Calculated properties

Task: estimate the ωB97M-V/SMD//B3LYP-D4 result for the aqueous-phase reaction between CH3C(O)OOH and Si(OH)(GeH3)(SiH3)2 forming CH3COOH and Si(OH)(SiH3)2(OGeH3) (undissociated molecules at 1 mol/L in pure water, no explicit solvent) (remark: checked against only a few measurements).
Answer: ΔG_rxn at 25 °C -447.8 kJ/mol and reaction energy (electronic, no ZPE or thermal corrections) -452.1 kJ/mol

Q: What does r²SCAN give for Cr on Ru's site at the top of the slip by 1/3[1-100] on (0001) in Ru (space group P63/mmc) (remark: this method probably overstates the magnetism)?
A: The Bader charge of Cr at the site nearest the fault plane is 0.85 e, the nearest-neighbour distance of Cr at the site closest to the fault plane is 2.622 Å, the net atomic charge of Cr from Bader analysis, far from the fault is 0.86 e, the Cr nearest-neighbour distance far from the fault plane is 2.625 Å and the ΔV_rel at a site remote from the fault plane is -1.0 Å^3.

Task: estimate the B2GP-PLYP-D3(BJ)//ωB97X-D3(BJ) result for gaseous NbO(OH)2 (name: dihydroxooxoniobium) (remark: not checked against measurements).
Answer: vertical ionisation energy (VIE) 7.82 eV, AIE 7.55 eV, E(neutral) − E(anion) with both at the neutral equilibrium geometry 0.77 eV, adiabatic electron affinity (EA_a) 0.94 eV and vertical detachment energy of the anion 1.00 eV

Task: estimate the r²SCAN result for O-deficient site (V_O) with added Cl close to the a-Al2O3/a-InGaZnO4 interface (2.0 Å into the amorphous Al2O3 from interface 1) (remark: one site in one model; a lower structure may be missing; not checked against measurements).
Answer: E_b(Cl) at E_F = E_V of a-InGaZnO4 (vs. free Cl atom, E_b > 0 means bound) 1.83 eV, dissociation energy for release of a free Cl atom, E_F at midgap of a-InGaZnO4 2.58 eV and binding energy of Cl relative to a free Cl atom (positive if bound), Fermi level at the CBM of amorphous InGaZnO4 3.34 eV

Q: What does r²SCAN + SOC give for V3PN (space group Cmcm) (remark: not checked against measurements)?
A: The spin-summed Fermi surface area is 26.4 Å⁻², the average Fermi velocity is 3.13 ×10⁵ m/s and the density of states at the Fermi level is 0.633 states/(eV atom).

Task: estimate the r²SCAN result for an In atom (bonded to 5 O and 1 H; to 6 O without the defect; 2.14 Å from the defect) at an O vacancy holding one H (charge -1; as H on metal; the missing O was bonded to 1 In, 1 Ga and 1 Zn; nearest metals Zn at 1.9 Å, In at 2.2 Å, Ga at 2.4 Å, Ga at 3.0 Å and Ga at 3.4 Å) in amorphous mixed oxide of indium, gallium and zinc in the atomic proportions 2:1:1 (remark: not checked against measurements; a learned potential made the glass; metals trap two of the electrons, and in HSE06 such forms are almost never as stable as charge +1; includes a lasting rearrangement of the glass; without the cell's charged background, about 0.2 eV higher per unit of positive charge; with the core hole its sign may differ).
Answer: initial-state In 1s core-level shift (CLS) from the mean In binding energy in the defect-free film -0.15 eV and change in the atom's initial-state In 1s binding energy on introducing the defect 0.53 eV

Q: What does DFT-LDA give for GaN in the flat-layer P6_3/mmc-type hexagonal structure (planarity imposed), with Ca on 8.33% and Zr on 8.33% of cation sites (stress-free, one quasi-random Ga40Ca4Zr4N48 cell) (remark: not checked against measurements)?
A: The energy relative to the wurtzite-type (B4) structure is 324.8 meV per formula unit.

Task: estimate the r²SCAN result for interstitial H near the interface of nitrided SiO2 on the polar faces of 4H-SiC (1.0 Å into the 4H-SiC from interface 1, the Si face, (0001), of 4H-SiC against nitrided SiO2, bonded to 1 C + 1 Si at charge +1, bonded to 2 Si at charge -1) (remark: one site in one model; its depth differs with its charge; the same calculation in HSE06 missed its lab check).
Answer: +1/-1 CTL referenced to the 4H-SiC VBM 1.58 eV

Q: What does optB88-vdW//rev-vdW-DF2 give for CH2C* → CH2* + C* on Si-terminated tetragonal WSi2(112) (remark: the same calculation in rev-vdW-DF2 missed its lab check; the surface itself rearranges; the saddle has no imaginary mode on a rigid slab; the saddle is mainly another motion than the bond's breaking)?
A: The barrier height from the adsorbed reactant to the transition state is 1.16 eV.

Q: What does r²SCAN give for the (100) surface of SrTiO3 (space group Pm-3m) (cubic perovskite structure, 15.6 Å slab, relaxed in the 1×1 cell, cut between atomic planes 1.95 Å apart, with Sr and O outermost on one side and Ti and O on the other, on the side cut with Sr and O outermost, for the O atom 1.95 Å below the outermost atom) (remark: in r2SCAN the structure is unstable, or nearly so, even before it's strained; may depend on the slab's thickness)?
A: The outward displacement from the ideal bulk position is 0.01 Å, the lateral displacement relative to the bulk-terminated position is 0.00 Å, the Bader effective charge Q is -1.33 e and the d_min(O-Ti) is 1.948 Å.

Task: estimate the r²SCAN-D4//PBE0-D3(BJ) result for the gas-phase reaction Zr(nPr)(NMe2)3 → ZrH(NMe2)3 + propene (remark: not checked against measurements).
Answer: ΔH‡_298K for a single step 119.8 kJ/mol

Task: estimate the PBEsol ΔSCF on r²SCAN geometries result for carbon at the silicon position neighboring an interstitial copper atom in alpha-quartz SiO2 (space group P3221, no. 154) (charge +1, atom: O with 1 C at 1.45 Å, 1 Si at 1.68 Å and 1 Cu at 2.06 Å, 1.4 Å from the defect) (remark: such values missed their lab check).
Answer: E_B(O 1s) − E_B(O 1s, perfect crystal) 1.64 eV